LDA on r²SCAN+rVV10 geometries gives a shorted capacitor of polar (Pca21) Hf0.5Zr0.5O2 (001) between Ti-ended TiN(111) electrodes (8 cation planes thick, ordered alloy, rock-salt TiN strained to fit the film, abrupt single-domain model, polarization counted from cubic fluorite, with Y in place of all the outermost cations and 1/2 O removed for each outermost cation at its top interface, polarized toward the top interface) (remark: the same calculation in HSE06 missed its lab check) a conduction-band offset from the electrode Fermi level (P away from the interface) of 0.65 eV, a Φ$_{n}$ (P pointing toward the interface) of 0.41 eV, a hole injection barrier at the electrode from which the polarization points away of 3.32 eV and a Φ$_{p}$ (P pointing toward the interface) of 3.56 eV.